Y₂ScSbO₇ [Imma]
functional: DFT-r2SCAN
elastic stiffness C11: 296 GPa
elastic stiffness C12: 119 GPa
elastic stiffness C13: 101 GPa
elastic stiffness C22: 333 GPa
elastic stiffness C23: 117 GPa
elastic stiffness C33: 322 GPa

SrAg₂O₄ [I4₁/a]
functional: DFT-r2SCAN
elastic stiffness C16: 17.1 GPa

HfCrZn₄ [F4̄3m]
functional: DFT-r2SCAN
elastic stiffness C11: 212 GPa
elastic stiffness C12: 65.4 GPa
elastic stiffness C44: 52.3 GPa

AuAlS₂ [Ibam]
functional: r2SCAN+rVV10
elastic stiffness C11: 74.2 GPa
elastic stiffness C12: 22.8 GPa
elastic stiffness C13: 21.3 GPa
elastic stiffness C22: 31.2 GPa
elastic stiffness C23: 12.1 GPa
elastic stiffness C33: 113 GPa

CsPdH [Cmcm]
functional: r2SCAN+rVV10
elastic stiffness C44: 8.0 GPa
elastic stiffness C55: 1.3 GPa
elastic stiffness C66: 3.7 GPa

BaAu₄In₆ [P6̄m2]
functional: DFT-r2SCAN
elastic stiffness C11: 93.7 GPa
elastic stiffness C12: 54.3 GPa
elastic stiffness C13: 58.3 GPa
elastic stiffness C33: 93.6 GPa
elastic stiffness C44: 30.2 GPa

ScCoGa₃ [Pm3̄m]
functional: DFT-r2SCAN
elastic stiffness C11: 166 GPa
elastic stiffness C12: 77.6 GPa
elastic stiffness C44: 80.5 GPa

BaPd₂Sn₅ [Immm]
functional: DFT-r2SCAN
remark: elastically unstable
elastic stiffness C44: -0.5 GPa
elastic stiffness C55: 1.5 GPa
elastic stiffness C66: 28.9 GPa

CsU(PO₄)₂ [C2/m]
functional: r2SCAN+U
elastic stiffness C11: 34.1 GPa
elastic stiffness C12: 21.8 GPa
elastic stiffness C13: 7.6 GPa
elastic stiffness C22: 97.5 GPa
elastic stiffness C23: 15.1 GPa
elastic stiffness C33: 32.5 GPa

Mg₂PdAu₄Zn [P4/mmm]
functional: DFT-r2SCAN
elastic stiffness C11: 162 GPa
elastic stiffness C12: 82.0 GPa
elastic stiffness C13: 119 GPa
elastic stiffness C33: 132 GPa
elastic stiffness C44: 62.6 GPa
elastic stiffness C66: 19.8 GPa

C13H11N3O [P-1]
functional: r2SCAN+rVV10
elastic stiffness C24: -2.2 GPa
elastic stiffness C25: 3.4 GPa
elastic stiffness C26: -2.3 GPa
elastic stiffness C34: -9.0 GPa
elastic stiffness C35: 7.7 GPa
elastic stiffness C36: -2.2 GPa

Nb₂NiRh₃ [Cmmm]
functional: DFT-r2SCAN
elastic stiffness C44: 78.4 GPa
elastic stiffness C55: 94.0 GPa
elastic stiffness C66: 128 GPa

BaSrIrGa [R3m]
functional: r2SCAN+rVV10
elastic stiffness C11: 63.1 GPa
elastic stiffness C12: 39.6 GPa
elastic stiffness C13: 9.5 GPa
elastic stiffness C33: 29.7 GPa
elastic stiffness C44: 3.0 GPa
elastic stiffness C14: 1.5 GPa

Ba₂Mg₁₂Si₇ [P3̄]
functional: DFT-r2SCAN
elastic stiffness C11: 116 GPa
elastic stiffness C12: 26.9 GPa
elastic stiffness C13: 20.7 GPa
elastic stiffness C33: 109 GPa
elastic stiffness C44: 40.4 GPa
elastic stiffness C14: -1.1 GPa

CeVOTe2 [C2/m]
functional: DFT-r2SCAN
elastic stiffness C44: 41.6 GPa
elastic stiffness C55: 26.9 GPa
elastic stiffness C66: 31.1 GPa
elastic stiffness C15: 2.2 GPa
elastic stiffness C25: 1.5 GPa
elastic stiffness C35: 11.0 GPa

YSc₂Al₆ [P6/mmm]
functional: DFT-r2SCAN
elastic stiffness C11: 194 GPa
elastic stiffness C12: 45.6 GPa
elastic stiffness C13: 45.3 GPa
elastic stiffness C33: 127 GPa
elastic stiffness C44: 82.2 GPa

ordered Cs₀.₅Rb₀.₅CdSb [P3̄m1]
functional: r2SCAN+rVV10
elastic stiffness C11: 70.3 GPa
elastic stiffness C12: 25.3 GPa
elastic stiffness C13: 9.3 GPa
elastic stiffness C33: 27.1 GPa
elastic stiffness C44: 12.4 GPa
elastic stiffness C14: 1.0 GPa

ZnAsF5 [C2/c]
functional: DFT-r2SCAN
elastic stiffness C11: 47.5 GPa
elastic stiffness C12: 15.4 GPa
elastic stiffness C13: 18.9 GPa
elastic stiffness C22: 41.5 GPa
elastic stiffness C23: 14.2 GPa
elastic stiffness C33: 79.3 GPa

V₅NiPd₄ [P4/mmm]
functional: DFT-r2SCAN
elastic stiffness C11: 310 GPa
elastic stiffness C12: 40.0 GPa
elastic stiffness C13: 129 GPa
elastic stiffness C33: 305 GPa
elastic stiffness C44: 115 GPa
elastic stiffness C66: 24.8 GPa

SiBCNH₃Cl₅ [P2₁/m]
functional: r2SCAN+rVV10
remark: elastically unstable
elastic stiffness C46: 2.2 GPa

La₈SnBi₅ [I4̄]
functional: r2SCAN+rVV10
elastic stiffness C16: -0.2 GPa

CuZn₃Ga [Cmcm]
functional: DFT-r2SCAN
elastic stiffness C44: 53.8 GPa
elastic stiffness C55: 41.2 GPa
elastic stiffness C66: 72.4 GPa

erbium monosilicide [Cmcm]
functional: DFT-r2SCAN
elastic stiffness C44: 51.0 GPa
elastic stiffness C55: 112 GPa
elastic stiffness C66: 64.7 GPa

C₉H₈MgN₂O₆ [Cc]
functional: r2SCAN+rVV10
elastic stiffness C44: 8.1 GPa
elastic stiffness C55: 9.3 GPa
elastic stiffness C66: 12.7 GPa
elastic stiffness C15: 4.5 GPa
elastic stiffness C25: 9.0 GPa
elastic stiffness C35: 5.8 GPa

delafossite CuCoO₂
functional: r2SCAN+U
elastic stiffness C11: 309 GPa
elastic stiffness C12: 95.9 GPa
elastic stiffness C13: 137 GPa
elastic stiffness C33: 579 GPa
elastic stiffness C44: 39.6 GPa
elastic stiffness C14: -4.6 GPa

Sc₃Mn₂RhGe₃ [Amm2]
functional: DFT-r2SCAN
elastic stiffness C44: 70.6 GPa
elastic stiffness C55: 81.4 GPa
elastic stiffness C66: 77.6 GPa

Co3(PO4)2·H2O [P21/c]
functional: r2SCAN+U
elastic stiffness C46: 1.8 GPa

diamminedichloronickel(II) [C2/m]
functional: r2SCAN+U+rVV10
elastic stiffness C11: 36.0 GPa
elastic stiffness C12: 23.2 GPa
elastic stiffness C13: 16.3 GPa
elastic stiffness C22: 36.2 GPa
elastic stiffness C23: 20.0 GPa
elastic stiffness C33: 63.0 GPa

BaAg₂TiS₄ [I222]
functional: DFT-r2SCAN
elastic stiffness C11: 79.3 GPa
elastic stiffness C12: 37.2 GPa
elastic stiffness C13: 31.2 GPa
elastic stiffness C22: 51.4 GPa
elastic stiffness C23: 25.3 GPa
elastic stiffness C33: 60.6 GPa

Bi₅Ga₃Cl₁₂ [R3̄c]
functional: r2SCAN+rVV10
elastic stiffness C11: 32.2 GPa
elastic stiffness C12: 15.0 GPa
elastic stiffness C13: 13.8 GPa
elastic stiffness C33: 29.9 GPa
elastic stiffness C44: 2.9 GPa
elastic stiffness C14: 0.9 GPa

MnPd₆Au₂ [C2/m]
functional: DFT-r2SCAN
elastic stiffness C44: 77.2 GPa
elastic stiffness C55: 46.5 GPa
elastic stiffness C66: 77.5 GPa
elastic stiffness C15: 21.4 GPa
elastic stiffness C25: -2.1 GPa
elastic stiffness C35: -26.6 GPa

Pt₄Cu₃Zn [I4/mmm]
functional: DFT-r2SCAN
elastic stiffness C11: 291 GPa
elastic stiffness C12: 174 GPa
elastic stiffness C13: 187 GPa
elastic stiffness C33: 229 GPa
elastic stiffness C44: 98.7 GPa
elastic stiffness C66: 96.9 GPa